At the DFT (PBEsol) level, Sr-doped polar orthorhombic Hf0.5Zr0.5O2 (Pca2₁) with Sr on 3.12% of cation sites and charge-compensating vacancies on 1.56% of O sites ((001) film with εxx = εyy = +3% in the film plane, one Zr16Hf15SrO63 SQS supercell, homogeneous reversal via space group Pbcm, O atoms traversing the cation planes) (remark: the same calculation in r2SCAN+rVV10 missed its lab check; real films switch at far lower fields) shows an Ec (intrinsic, max. path slope, forward) of 15.8 MV/cm and a homogeneous-switching coercive field from the path's steepest slope, backward of 15.7 MV/cm.
At the r²SCAN on HSE06 geometries level, Tc on Zr's site in monoclinic ZrO2 (space group P21/c) (charge -1, spin 1, about C1 symmetry, nucleus: Tc with 6 O at 2.00 to 2.22 Å, part of the defect and with the most spin) (remark: not checked against measurements) shows a quadrupole coupling constant CQ of ⁹⁹Tc of -52.8 MHz.
According to PBEsol on HSE06 geometries, interstitial K in α-quartz SiO2 (space group P3221) (charge 0, spin 1/2, about C1 symmetry, nucleus: O with 2 Si at 1.60 to 1.75 Å and 1 K at 2.76 Å, 1.75 Å from the atom with the most spin) (remark: this charge is never the stable one) has an a_iso(¹⁷O) of -111 MHz, an anisotropic ¹⁷O hyperfine coupling constant b (A∥ = a + 2b) of -17.5 MHz, a nuclear quadrupole coupling constant of ¹⁷O of -3.76 MHz and an integrated spin magnetization in the atom's Voronoi volume of 0.129 electrons.
According to r2SCAN meta-GGA, an O atom (bonded to 1 Ga and 3 Zn; 3.74 Å from the defect) at interstitial H (charge +1; as a hydroxyl; nearest metals Ga at 2.3 Å, Zn at 2.4 Å, Zn at 2.5 Å, Ga at 2.7 Å and Ga at 2.8 Å) in amorphous Ga-Zn-O with Ga:Zn = 1:1 (remark: such values missed their lab check; a learned potential made the glass) has a ¹⁷O QCC (C_Q) of 1.19 MHz and an asymmetry ηQ of the quadrupole coupling tensor of 0.35.
According to ωB97M-V//ωB97X-D3(BJ), the reactant complex of the gas-phase protolysis Al(CH3)2Cl + (CH3)2NNH2 → Al(CH3N(CH3)NH)(CH3)Cl + CH4 (singlet) (remark: not checked against measurements) has a ΔH_298 with respect to the isolated reactants of -133.3 kJ/mol.
According to LAK on r²SCAN geometries, a Ga atom (bonded to 4 O; 3.41 Å from the defect) at an O vacancy holding two H (charge 0; as two H on metals; the missing O was bonded to 3 In and 1 Zn; nearest metals Zn at 2.3 Å, In at 2.3 Å, In at 2.4 Å, In at 2.5 Å and In at 3.0 Å) in amorphous indium gallium zinc oxide with an atomic ratio of In:Ga:Zn = 1:3:6 (remark: such values missed their lab check; a learned potential made the glass) has a ⁷¹Ga quadrupolar coupling constant C_Q of -19.2 MHz.
According to HSE06 hybrid DFT, a defect pair of a substitutional S impurity at the C site and a substitutional S impurity at the C site in 4H-carborundum (4H polytype, charge +1, spin 1/2, on the hexagonal site of C and the quasi-cubic site of C, about Cs symmetry, nucleus: C with 4 Si at 1.88 to 1.89 Å, 3.56 Å from the atom with the most spin, mean of 2 alike) has a ¹³C hyperfine A-tensor eigenvalue closest to zero of 25.9 MHz, a ¹³C hyperfine tensor eigenvalue with the second-largest absolute value of 26.0 MHz, a ¹³C hyperfine tensor eigenvalue with the largest absolute value of 26.7 MHz and a core-polarization correction to the ¹³C Fermi-contact hyperfine coupling of 0.71 MHz.
According to LAK on r²SCAN geometries, an O atom (bonded to 3 In; to 4 In without the defect; 2.73 Å from the defect) at an O vacancy with one H 3.2 Å away (charge -1; as H on metal; the missing O was bonded to 4 In; the metals nearest to the vacant site are In at 1.8 Å, In at 1.8 Å, In at 2.4 Å, In at 3.8 Å and In at 3.8 Å) in amorphous In-Ga oxide (In:Ga = 3:1) (remark: such values missed their lab check; a learned potential made the glass; metals trap two of the electrons, and in HSE06 such forms are almost never as stable as charge +1) has a ¹⁷O QCC (C_Q) of 4.60 MHz.
According to PBEsol on r²SCAN geometries, Hf substituting for W in amorphous W64B20N16 (averaged over the different sites) (remark: not checked against measurements; a learned potential made the glass) has a ΔE_sub, reference: bulk Hf, bulk W of -0.51 eV.
At the HSE06 hybrid DFT level, a-ZrO2/a-Al2O3 interface with a nearby oxygen vacancy (0.1 Å into the amorphous Al2O3 from interface 1, total charge +2, reaction: H in the O vacancy + H on a nearby anion → the vacancy + H2) (remark: one path at one site in one model; the vacancy has moved by the end; may include a change elsewhere in the stack; not checked against measurements) shows a reverse barrier of 1.13 eV and an energy difference between final and initial states, E_f − Ei of -0.72 eV.
According to LAK on r²SCAN geometries, a Zn atom (bonded to 5 O; 3.37 Å from the defect) at interstitial H (charge +1; as a hydroxyl; nearest metals Zn at 2.5 Å, In at 2.6 Å, In at 2.6 Å, In at 3.3 Å and Zn at 3.4 Å) in amorphous indium gallium zinc oxide with an atomic ratio of In:Ga:Zn = 4:1:1 (remark: such values missed their lab check; a learned potential made the glass; the sign means little, as η is near 1) has a ⁶⁷Zn NMR quadrupolar coupling parameter C_Q of 6.5 MHz.
At the transition-state theory on HSE06//r²SCAN+rVV10 with r²SCAN+rVV10's prefactor level, a single Zn adatom on uncoated AlN(10-10) (remark: the same calculation in r2SCAN+rVV10 missed its lab check on barriers) shows a hopping rate per path in the second easiest direction at 25 °C of 89 s⁻¹, a hopping rate per path in the second easiest direction at 100 °C of 18000 s⁻¹, a hopping rate per path in the second easiest direction at 250 °C of 7.5e+06 s⁻¹ and a hopping rate per path in the second easiest direction at 400 °C of 2.1e+08 s⁻¹.